Relaxed structures from a DFT study of Ge on B's site at the As core of the 30° Shockley partial in BAs (F-43m)

They can include metastable forms and reference structures, such as a clean host or a free molecule. Learned potentials proposed many of the starting structures, and made any amorphous part.

The defect in the dipole's cell (As288B287Ge, charge +1), relaxed in r2SCAN:
576
Lattice="18.0959 -16.6167 0.8433 17.1672 16.6167 -0.6945 0 0 13.5337" pbc="T T T"
As 10.556 7.959 -0.268
B 12.532 8.64 -0.168
B 24.258 8.634 -0.211
B 14.604 3.107 -0.063
As 14.535 5.179 -0.115
As 20.4 5.177 -0.092
B 16.49 5.867 -0.091
B 22.338 5.874 -0.137
As 16.468 7.938 -0.104
As 22.319 7.934 -0.147
B 18.422 8.623 -0.1
As 12.547 10.724 -0.147
As 18.424 10.693 -0.077
B 14.525 11.4 -0.085
B 20.375 11.376 -0.097
As 18.515 2.413 -0.019
B 20.448 3.11 -0.045
As 20.395 13.444 -0.043
As 14.571 13.475 -0.017
B 16.546 14.167 0.007
As 10.921 -0.423 0.139
As 16.669 -0.354 0.089
B 12.808 0.326 0.078
B 18.597 0.342 0.068
B 10.948 -2.496 0.249
B 22.655 -2.403 0.223
As 24.706 -5.837 0.373
B 9.051 -5.307 0.402
As 9.054 -3.288 0.397
As 26.687 -3.011 0.42
As 7.09 -5.942 0.498
B 26.682 -5.122 0.468
B 5.168 -2.492 0.601
As 5.203 -0.398 0.722
B 28.708 -2.371 0.774
B 3.328 0.345 0.819
As 34.77 -0.356 0.97
B 32.855 0.354 1.017
As 3.5 2.434 0.983
B 5.486 3.126 1.026
As 5.577 5.205 1.148
As 28.854 -0.293 1.155
As 9.759 2.295 1.329
B 29.113 3.185 1.295
As 29.138 5.233 1.323
B 7.558 5.906 1.284
B 25.252 5.911 1.444
B 9.569 8.677 1.385
As 27.18 2.523 1.487
B 11.663 3.098 1.549
As 11.573 5.18 1.49
As 23.323 5.193 1.541
As 13.523 7.951 1.54
As 25.24 7.957 1.451
As 21.437 2.422 1.646
B 23.361 3.128 1.583
As 17.474 5.175 1.611
B 13.539 5.871 1.559
B 19.42 5.864 1.6
As 19.398 7.931 1.588
B 15.488 8.632 1.583
B 21.344 8.618 1.557
As 15.496 10.708 1.608
As 21.34 10.679 1.576
B 17.459 11.392 1.626
As 8.083 -0.564 1.735
B 21.534 0.351 1.729
As 15.586 2.411 1.662
B 17.528 3.105 1.661
As 17.496 13.466 1.688
B 19.455 14.157 1.678
B 17.742 -13.472 1.842
As 13.756 -0.367 1.804
As 19.603 -0.348 1.761
As 25.398 -0.292 1.753
B 9.921 0.269 1.793
B 15.684 0.34 1.771
As 15.786 -14.173 1.853
As 17.792 -11.401 1.905
B 19.754 -10.709 1.921
As 19.775 -8.634 1.948
B 15.864 -7.945 1.945
As 15.851 -5.878 1.934
B 17.797 -5.184 1.922
As 17.754 -3.114 1.873
B 13.842 -2.437 1.887
B 19.698 -2.419 1.87
B 13.913 -10.699 1.958
As 13.919 -8.638 1.976
B 21.738 -7.944 1.988
As 21.735 -5.865 1.972
B 11.947 -5.217 1.992
B 23.697 -5.165 2.034
As 11.919 -3.152 1.95
As 23.666 -3.086 1.965
B 25.62 -2.354 2.021
As 25.684 -8.62 2.122
B 10.023 -7.983 2.078
As 10.016 -5.935 2.086
B 8.066 -2.571 2.079
As 27.679 -5.841 2.206
B 6.118 -5.26 2.213
As 6.126 -3.208 2.249
B 27.167 0.571 2.174
B 29.668 -5.186 2.376
B 6.292 0.26 2.393
As 29.707 -3.107 2.45
B 31.711 -2.437 2.526
As 2.376 -0.364 2.501
B 0.46 0.349 2.55
As 31.903 -0.353 2.695
As 6.31 2.313 2.72
B 30.027 0.351 2.775
As 30.079 2.454 2.927
B 28.168 5.921 3.036
B 26.208 3.287 3.139
As 26.207 5.289 3.132
As 8.576 5.369 3.051
As 10.573 7.991 3.119
Ge 8.55 3.006 3.153
B 10.592 5.901 3.152
B 22.345 5.872 3.245
As 22.322 7.934 3.236
B 24.267 8.623 3.172
B 12.545 8.658 3.218
As 12.55 10.738 3.24
As 12.638 2.395 3.31
As 24.327 2.459 3.279
B 14.586 3.104 3.331
B 20.455 3.108 3.336
As 14.531 5.178 3.272
As 20.405 5.176 3.29
B 16.487 5.866 3.293
As 16.467 7.938 3.279
B 18.423 8.624 3.284
As 18.427 10.695 3.306
B 14.526 11.407 3.304
B 20.381 11.379 3.287
As 20.411 13.45 3.341
B 18.618 0.343 3.446
B 24.362 0.37 3.391
As 18.521 2.413 3.363
As 14.566 13.48 3.374
B 16.539 14.169 3.398
As 18.689 -14.176 3.523
B 20.663 -13.475 3.547
As 16.686 -0.353 3.468
As 22.477 -0.334 3.46
B 12.752 0.326 3.485
B 14.845 -13.464 3.574
As 14.878 -11.396 3.628
As 20.723 -11.401 3.614
B 16.827 -10.706 3.608
As 16.84 -8.636 3.632
B 18.794 -7.944 3.636
As 18.783 -5.873 3.624
B 14.87 -5.192 3.626
B 20.737 -5.182 3.645
As 14.831 -3.125 3.581
As 20.694 -3.11 3.588
B 10.929 -2.468 3.644
B 16.765 -2.424 3.553
B 22.64 -2.403 3.611
As 10.823 -0.404 3.561
B 22.698 -10.714 3.674
As 11.004 -8.653 3.745
As 22.726 -8.63 3.698
B 12.944 -7.954 3.68
As 12.933 -5.894 3.671
B 24.699 -7.936 3.795
As 24.709 -5.841 3.761
B 9.027 -5.242 3.79
As 9.014 -3.174 3.79
As 26.702 -3.025 3.798
As 7.089 -5.937 3.882
B 26.688 -5.13 3.852
B 5.199 -2.497 3.993
B 27.229 0.567 3.998
B 28.736 -2.388 4.136
As 5.325 -0.417 4.109
B 3.403 0.337 4.186
As 34.746 -0.355 4.381
As 28.986 -0.316 4.416
B 32.825 0.352 4.431
As 3.515 2.427 4.399
B 5.5 3.107 4.471
As 5.586 5.197 4.529
B 29.132 3.193 4.645
As 27.213 2.515 4.717
As 29.144 5.237 4.696
B 7.561 5.908 4.73
B 9.568 8.677 4.78
As 11.569 5.176 4.89
As 23.32 5.195 4.934
B 13.537 5.868 4.944
B 25.25 5.914 4.856
As 13.522 7.949 4.925
As 25.239 7.959 4.854
B 21.343 8.616 4.94
As 25.525 -0.277 5.013
As 15.59 2.411 5.045
As 21.433 2.422 5.039
B 11.664 3.089 4.983
B 17.53 3.105 5.042
B 23.356 3.13 4.974
As 17.475 5.175 4.993
B 19.421 5.864 4.982
As 19.397 7.93 4.971
B 15.488 8.63 4.967
As 15.498 10.705 4.991
As 21.338 10.676 4.962
B 17.462 11.391 5.008
B 15.695 0.34 5.142
B 21.514 0.35 5.138
As 9.758 2.278 5.101
As 17.501 13.464 5.068
B 19.46 14.157 5.057
As 15.779 -14.173 5.246
B 17.738 -13.472 5.235
As 13.774 -0.366 5.172
As 19.592 -0.349 5.164
As 17.79 -11.4 5.292
B 13.916 -10.696 5.337
B 19.753 -10.707 5.309
As 19.775 -8.632 5.333
B 15.865 -7.944 5.329
As 15.851 -5.878 5.319
B 17.796 -5.184 5.307
As 11.922 -3.152 5.329
As 17.752 -3.114 5.259
As 23.679 -3.075 5.343
B 13.845 -2.437 5.265
B 19.694 -2.42 5.257
B 9.834 0.236 5.295
As 13.921 -8.636 5.359
B 21.74 -7.941 5.375
As 10.018 -5.937 5.449
As 21.739 -5.861 5.356
B 11.949 -5.217 5.369
B 23.703 -5.158 5.417
B 25.645 -2.341 5.385
As 25.682 -8.619 5.539
B 10.023 -7.984 5.451
As 27.676 -5.84 5.597
B 6.114 -5.268 5.603
B 8.045 -2.572 5.55
As 6.116 -3.221 5.653
B 29.661 -5.18 5.767
As 29.694 -3.096 5.847
B 6.237 0.326 5.847
B 31.692 -2.43 5.919
As 8.038 -0.573 5.927
As 2.406 -0.366 5.866
B 0.491 0.35 5.917
As 31.804 -0.34 6.11
B 29.855 0.385 6.198
As 6.526 2.388 6.157
As 30.029 2.466 6.318
As 8.581 5.15 6.449
B 28.173 5.909 6.417
B 8.573 3.036 6.542
B 26.269 3.116 6.51
As 26.242 5.199 6.508
B 10.559 5.862 6.542
As 10.556 7.96 6.503
B 22.338 5.874 6.63
As 22.319 7.934 6.62
B 12.533 8.641 6.6
B 24.259 8.633 6.556
As 12.547 10.725 6.621
B 24.512 0.382 6.739
As 12.67 2.4 6.713
As 18.515 2.413 6.749
As 24.349 2.441 6.654
B 14.606 3.108 6.722
B 20.448 3.11 6.721
As 14.536 5.18 6.658
As 20.4 5.177 6.675
B 16.49 5.868 6.677
As 16.469 7.939 6.664
B 18.424 8.624 6.668
As 18.426 10.695 6.691
B 14.525 11.4 6.683
B 20.378 11.379 6.671
As 20.401 13.45 6.727
As 22.559 -0.335 6.82
B 18.597 0.342 6.835
As 14.571 13.475 6.75
B 16.545 14.167 6.775
As 18.695 -14.176 6.909
B 20.66 -13.475 6.939
B 16.76 -2.425 6.938
As 16.669 -0.354 6.857
B 12.814 0.325 6.854
B 14.822 -13.47 6.962
As 14.869 -11.4 7.013
As 20.727 -11.402 6.998
B 16.822 -10.708 6.993
As 16.839 -8.636 7.016
B 18.793 -7.944 7.02
As 18.785 -5.872 7.007
B 14.866 -5.192 7.01
B 20.74 -5.179 7.028
As 14.826 -3.124 6.966
As 20.702 -3.105 6.969
B 10.949 -2.493 7.035
B 22.654 -2.403 6.991
As 10.929 -0.419 6.95
B 22.705 -10.721 7.061
As 10.998 -8.653 7.128
As 22.728 -8.633 7.083
B 12.941 -7.956 7.064
As 12.927 -5.894 7.056
B 24.696 -7.927 7.192
As 24.705 -5.836 7.151
B 9.053 -5.309 7.17
B 26.682 -5.122 7.24
As 9.056 -3.291 7.169
As 26.687 -3.011 7.189
As 7.091 -5.943 7.267
B 5.176 -2.48 7.375
B 28.708 -2.371 7.542
As 5.225 -0.377 7.507
B 3.341 0.35 7.592
As 34.769 -0.356 7.739
B 32.854 0.354 7.785
As 3.539 2.434 7.772
B 5.547 3.114 7.843
As 28.853 -0.293 7.922
As 5.592 5.193 7.92
B 29.112 3.185 8.062
As 29.137 5.233 8.09
B 7.577 5.862 8.088
B 25.252 5.91 8.21
As 25.24 7.956 8.218
B 9.566 8.668 8.159
As 9.656 2.363 8.302
As 27.18 2.523 8.253
B 11.619 3.094 8.341
B 23.362 3.127 8.35
As 11.571 5.174 8.267
As 23.323 5.193 8.308
B 13.536 5.87 8.328
As 13.52 7.948 8.309
B 21.345 8.618 8.324
As 21.342 10.679 8.343
As 15.592 2.411 8.436
As 21.438 2.422 8.413
B 17.532 3.105 8.43
As 17.476 5.175 8.379
B 19.421 5.865 8.367
As 19.398 7.931 8.355
B 15.486 8.632 8.351
As 15.495 10.707 8.376
B 17.459 11.392 8.393
B 19.455 14.159 8.444
As 8.094 -0.572 8.522
As 19.604 -0.348 8.528
As 25.397 -0.291 8.52
B 15.688 0.34 8.541
B 21.534 0.351 8.496
As 17.497 13.466 8.454
As 15.784 -14.172 8.623
B 17.739 -13.472 8.614
As 17.755 -3.114 8.64
B 19.698 -2.419 8.637
As 13.761 -0.367 8.578
B 9.907 0.303 8.587
As 17.792 -11.401 8.673
B 13.912 -10.699 8.724
B 19.754 -10.708 8.691
As 13.919 -8.639 8.742
As 19.774 -8.634 8.716
B 15.864 -7.945 8.712
As 15.851 -5.878 8.7
As 21.735 -5.866 8.74
B 17.797 -5.184 8.689
As 11.922 -3.158 8.724
As 23.665 -3.085 8.734
B 13.844 -2.439 8.657
B 10.024 -7.984 8.846
B 21.738 -7.945 8.759
B 11.949 -5.221 8.761
B 23.696 -5.162 8.806
B 8.069 -2.577 8.849
B 25.619 -2.353 8.789
As 25.693 -8.651 8.907
As 10.018 -5.937 8.854
B 27.167 0.572 8.941
As 27.678 -5.848 8.975
B 6.118 -5.26 8.981
As 6.129 -3.208 9.018
B 29.665 -5.189 9.144
As 29.705 -3.109 9.218
B 6.345 0.314 9.176
B 31.709 -2.439 9.293
As 2.38 -0.363 9.267
B 0.462 0.349 9.316
As 31.901 -0.354 9.462
B 30.025 0.351 9.542
As 6.551 2.384 9.529
As 30.076 2.454 9.694
As 8.578 5.144 9.825
B 28.168 5.921 9.803
B 8.573 3.033 9.869
B 26.208 3.286 9.906
As 26.207 5.289 9.899
B 10.556 5.858 9.919
As 10.555 7.957 9.885
B 24.267 8.623 9.939
As 24.326 2.459 10.046
As 14.531 5.177 10.039
B 22.346 5.872 10.012
As 16.467 7.938 10.046
As 22.323 7.933 10.003
B 12.53 8.641 9.985
As 12.544 10.726 10.007
As 12.632 2.4 10.078
As 18.526 2.413 10.13
B 14.584 3.104 10.099
B 20.458 3.108 10.103
As 20.406 5.176 10.057
B 16.487 5.866 10.06
B 18.423 8.625 10.05
As 18.428 10.696 10.073
B 14.521 11.401 10.07
B 20.383 11.382 10.053
As 14.563 13.476 10.14
As 20.414 13.454 10.105
As 16.689 -0.354 10.236
As 22.477 -0.333 10.227
B 18.62 0.343 10.214
B 24.361 0.37 10.158
B 16.537 14.167 10.163
As 18.695 -14.176 10.289
B 14.842 -13.464 10.34
B 20.672 -13.476 10.313
As 14.834 -3.126 10.348
B 16.767 -2.425 10.32
As 10.816 -0.403 10.328
B 12.747 0.33 10.252
As 14.877 -11.396 10.395
As 20.728 -11.402 10.381
B 16.826 -10.705 10.375
B 22.705 -10.72 10.442
As 16.839 -8.635 10.399
B 12.946 -7.956 10.447
B 18.792 -7.943 10.402
As 12.935 -5.899 10.438
As 18.782 -5.872 10.39
B 14.871 -5.194 10.393
B 20.736 -5.181 10.411
As 20.694 -3.11 10.355
B 10.93 -2.469 10.413
B 22.64 -2.401 10.378
As 11.005 -8.654 10.512
As 22.729 -8.635 10.465
As 24.711 -5.847 10.528
B 24.703 -7.945 10.562
As 7.09 -5.939 10.649
B 9.028 -5.244 10.559
B 26.688 -5.132 10.619
As 9.017 -3.179 10.558
As 26.702 -3.027 10.565
B 5.203 -2.484 10.754
B 27.228 0.567 10.765
B 28.736 -2.389 10.903
As 5.335 -0.396 10.861
B 3.408 0.34 10.946
As 34.744 -0.356 11.145
As 3.549 2.427 11.143
As 28.986 -0.317 11.183
B 32.824 0.352 11.197
B 5.548 3.107 11.21
As 5.594 5.191 11.297
B 29.132 3.193 11.413
As 27.212 2.514 11.484
As 29.144 5.237 11.463
B 7.577 5.862 11.463
B 9.565 8.668 11.541
As 9.624 2.354 11.632
As 11.564 5.169 11.646
B 25.251 5.913 11.623
As 25.239 7.959 11.621
B 11.603 3.086 11.716
B 23.356 3.13 11.742
As 23.32 5.195 11.701
B 13.532 5.865 11.709
B 19.421 5.864 11.748
As 13.519 7.944 11.69
As 19.397 7.93 11.737
B 15.486 8.628 11.733
B 21.343 8.616 11.707
As 21.338 10.676 11.727
As 25.524 -0.277 11.779
As 15.596 2.411 11.806
As 21.434 2.422 11.806
B 17.534 3.105 11.806
As 17.476 5.175 11.759
As 15.497 10.703 11.757
B 17.46 11.39 11.774
As 17.5 13.463 11.833
B 19.459 14.156 11.821
As 13.775 -0.366 11.935
As 19.593 -0.349 11.932
B 15.696 0.34 11.907
B 21.515 0.351 11.905
As 15.777 -14.173 12.01
B 17.735 -13.471 11.995
As 17.753 -3.115 12.026
B 13.847 -2.438 12.031
B 19.695 -2.42 12.024
B 9.798 0.294 12.013
As 17.79 -11.4 12.056
B 13.916 -10.696 12.105
B 19.752 -10.706 12.071
As 13.921 -8.637 12.127
As 19.774 -8.631 12.097
B 15.865 -7.944 12.096
B 21.739 -7.941 12.138
As 15.851 -5.878 12.086
As 21.738 -5.861 12.121
B 11.951 -5.223 12.133
B 17.796 -5.184 12.074
As 11.925 -3.16 12.089
As 23.679 -3.074 12.108
B 10.024 -7.985 12.218
As 10.019 -5.938 12.217
B 23.703 -5.156 12.18
B 25.645 -2.341 12.151
As 25.693 -8.652 12.286
B 8.043 -2.57 12.314
As 27.674 -5.846 12.361
B 6.113 -5.267 12.367
As 6.114 -3.219 12.414
B 29.659 -5.184 12.533
As 29.693 -3.099 12.613
As 2.403 -0.366 12.623
B 6.226 0.325 12.613
B 31.691 -2.432 12.685
As 8.032 -0.565 12.671
B 0.489 0.349 12.678
As 31.804 -0.34 12.876
As 6.515 2.389 12.915
B 29.855 0.385 12.965
As 30.029 2.466 13.084
B 8.556 3.042 13.201
As 8.575 5.151 13.203
B 28.174 5.909 13.185
B 26.269 3.116 13.278
As 26.242 5.199 13.276
B 10.556 5.86 13.299
As 12.667 2.401 13.438
As 24.349 2.441 13.421
B 24.512 0.382 13.506
As 22.559 -0.335 13.587
As 18.695 -14.176 13.662
B 14.822 -13.47 13.727
B 20.659 -13.474 13.676
As 14.826 -3.124 13.732
As 20.702 -3.105 13.736
B 16.76 -2.425 13.705
As 14.869 -11.4 13.78
As 20.726 -11.4 13.758
B 16.822 -10.708 13.759
B 22.702 -10.717 13.817
As 16.839 -8.637 13.783
As 22.727 -8.631 13.844
B 12.941 -7.957 13.831
B 18.793 -7.944 13.786
As 12.927 -5.895 13.822
As 18.785 -5.872 13.773
B 14.866 -5.193 13.777
B 20.74 -5.179 13.794
As 10.998 -8.653 13.896
B 24.697 -7.929 13.933
